First-principles data

CaHF (F-43m) by DFT (PBEsol) -> median of the optical transition energies 8.473 eV, mixing energy relative to CaF<sub>2</sub> and CaH<sub>2</sub> in the Fm-3m structure 8.979 meV/atom
delafossite AgAlO2 (R-3m) by hybrid DFT (HSE06) -> median of the optical transition energies 6.482 eV
AlZnNO (Pca2<sub>1</sub>) by N12-SX -> median of the optical transition energies 10.89 eV
Ti<sub>2</sub>ZrHfS<sub>8</sub> (P2/m) by HSE06+D3(BJ) -> median of the optical transition energies 4.035 eV
CaH4SeO6 (C2/c) by TASK -> median of the optical transition energies 12.99 eV
Zn<sub>2</sub>Ag<sub>2</sub>TeO<sub>6</sub> (C2/m) by DFT (r2SCAN) -> median of the optical transition energies 7.775 eV
Al<sub>4</sub>GaAs<sub>2</sub>Sb<sub>3</sub> (Cm) by DFT (r2SCAN) -> median of the optical transition energies 4.153 eV
Mg3SnSTe2Se (Cm) by hybrid DFT (HSE06) -> median of the optical transition energies 4.527 eV, mixing energy relative to Mg<sub>3</sub>SnSSe<sub>3</sub> and Mg<sub>3</sub>SnSTe<sub>3</sub> in the Cm structure 16.86 meV/atom
Cd2Ge2AsP3 (C2) by hybrid DFT (HSE06) -> median of the optical transition energies 4.396 eV
Zn<sub>4</sub>BeTe<sub>5</sub> (Cm) by DFT (r2SCAN) -> median of the optical transition energies 4.987 eV
TcLaNa<sub>2</sub>N<sub>4</sub> (C2) by DFT (r2SCAN) -> median of the optical transition energies 4.715 eV
Cu<sub>4</sub>Ge<sub>2</sub>Te<sub>3</sub>Se<sub>3</sub> (P1) by hybrid DFT (HSE06) -> median of the optical transition energies 3.365 eV
RhCoAs<sub>2</sub>S<sub>2</sub> (P2<sub>1</sub>) by hybrid DFT (HSE06) -> median of the optical transition energies 4.495 eV, mixing energy relative to RhAsS and CoAsS in the P213 structure 13.01 meV/atom
InAgMg<sub>2</sub>S<sub>4</sub> (Fmm2) by mBJ -> median of the optical transition energies 7.614 eV
copper zinc germanium selenide (Fmm2) by MVS -> median of the optical transition energies 4.726 eV
BiSb3SeTe5 (Pm) by B3LYP -> median of the optical transition energies 2.550 eV
Sn<sub>2</sub>HfGeO<sub>8</sub> (Immm), neutral germanium-on-tin antisite defect (GeSn), 24-atom supercell by DFT (PBEsol) -> median of the optical transition energies 7.955 eV
Ag<sub>2</sub>BeSiTe<sub>4</sub> (I-4) by DFT-LDA -> median of the optical transition energies 3.531 eV
Mo<sub>2</sub>BiYN<sub>6</sub> (C2/c) by hybrid DFT (HSE06) -> median of the optical transition energies 5.564 eV
magnesium sulfate (I-4), substitutional selenium on the sulfur site (SeS), 1 in every 4 substituted by DFT (PBEsol) -> median of the optical transition energies 11.68 eV
chalcopyrite CdGeP2 (I-42d) by TASK -> median of the optical transition energies 4.829 eV
tetragonal silicon disulfide (I-42d), substitutional tungsten on the silicon site (WSi), 1 in every 8 substituted by DFT (r2SCAN) -> median of the optical transition energies 6.219 eV
AlInCu<sub>2</sub>S<sub>4</sub> (Fmm2) by revM06 -> median of the optical transition energies 8.904 eV
Ag<sub>4</sub>CaSrGe<sub>2</sub>S<sub>8</sub> (P222) by GW (G₀W₀@HSE06) -> median of the optical transition energies 6.719 eV
tetragonal lead titanate by GW (G₀W₀@HSE06) -> median of the optical transition energies 8.058 eV
B<sub>2</sub>CSe (I-42d) by DFT (r2SCAN) -> median of the optical transition energies 6.952 eV
MgZn7O8 (I-4m2) by DFT (r2SCAN) -> median of the optical transition energies 8.450 eV
CuAu-type copper indium sulfide by B3LYP -> median of the optical transition energies 6.374 eV
AlGaCu<sub>2</sub>S<sub>4</sub> (Fmm2) by DFT (PBEsol) -> median of the optical transition energies 5.369 eV
Al<sub>3</sub>Ga<sub>2</sub>P<sub>5</sub> (Cm) by DD-r2SCANH -> median of the optical transition energies 5.704 eV
SnMg<sub>3</sub>SSe<sub>3</sub> (Cm) by DFT (PBEsol) -> median of the optical transition energies 4.143 eV
MgSbSe<sub>3</sub> (R-3) by SCAN+rVV10 -> median of the optical transition energies 4.258 eV